HSE run on α-MoTe2, Sn at the Mo position (Sn_Mo) finished: Sn–Te nearest-neighbour bond length for charge +1 = 2.86 Å, distance of the Sn atom from the lattice site, charge +1 = 0.07 Å, Sn–Te nearest-neighbour bond length for charge 0 = 2.85 Å, distance of the Sn atom from the lattice site, charge 0 = 0.10 Å, Sn–Te nearest-neighbour bond length for charge -1 = 2.84 Å, distance of the Sn atom from the lattice site, charge -1 = 0.10 Å